Computed values

low-cristobalite SiO2 (101) facet terminated by single silanols at 4.9/nm², surface O atom (bonded to Si, and to Hf of the adsorbate; 0.4 Å below the adsorbate-free surface's top heavy atom) beside the adsorbed product of the step Hf-O-H* + Hf(NMe2)4 → Hf-O-Hf(NMe2)3* + HNMe2 (earlier: HfCl4 binds at O-H and loses Cl as HCl, then H2O replaces the grafted group's Cl with OH, releasing HCl (three times)), coverage = 0.61/nm2; r²SCAN+rVV10 (remark: the product may have lower forms); bonded O–Si distance 1.61 Å; bond length between surface O and adsorbate Hf 1.96 Å
amorphous InGaZnO4 of low density (4.75 g/cm³), O atom (bonded to 2 Ga and 1 Zn; 2.75 Å from the defect) at an O vacancy holding two H (charge +2; as one H on metal and a hydroxyl; the missing O was bonded to 1 Ga and 2 Zn; nearest metals Ga at 1.8 Å, Zn at 2.5 Å, Zn at 2.8 Å, In at 3.1 Å and Ga at 3.7 Å); DFT-r2SCAN (remark: not checked against measurements; a learned potential made the glass; without the cell's charged background, about 0.2 eV higher per unit of positive charge; with the core hole its sign may differ); initial-state contribution to the O 1s binding energy shift from the average over O atoms in the defect-free film 1.46 eV; O 1s BE shift (initial state only, same atom, defective minus pristine) 0.22 eV
monoclinic HfO2 in P21/c, C on O's site next to C on O's site, charge +1, spin 1/2, on the O site with 3 Hf at a mean 2.08 Å and the O site with 3 Hf at a mean 2.08 Å, about C1 symmetry, nucleus: Hf with 6 O at 2.04 to 2.25 Å and 1 C at 2.33 Å, 3.25 Å from the atom with the most spin; DD-PBE0 on HSE06 geometries (remark: hardly checked against measurements for such a metal; the orbital term is left out, and may be large; the isotropic part lacks core polarization); A_iso(¹⁷⁷Hf) 57.0 MHz; axial part (A∥ − A_iso)/2 of the ¹⁷⁷Hf hyperfine tensor 4.62 MHz
bare Ru(0001), Cl atom (bonded to Si, and to Ru of the surface; one of 3 alike) of intact adsorbed SiHCl3, coverage 0.99 per nm²; r²SCAN ΔSCF on r²SCAN+rVV10 geometries (remark: its lab check passed, but had no case like this; at best metastable, as a reacted form is lower); Cl 2p3/2 XPS peak position on a Fermi-referenced binding-energy scale calibrated with one measured line 200.78 eV